Computed values

| compound | case | functional | remark | highest zone-center phonon [cm⁻¹] |
|---|---|---|---|---|
| L12 VPt3 | uniaxially strained by -1.5% along [001] | HSE | without LO-TO splitting | 209 |